DFT results

| compound | symmetry | functional | elastic shear modulus [GPa] | Young's modulus E [GPa] |
|---|---|---|---|---|
| Sn7Ge16RuO48 | P1 | DFT (r2SCAN) | 50 | 123 |
| YPt2Zn3 | P6/mmm | DFT (r2SCAN) | 54 | 144 |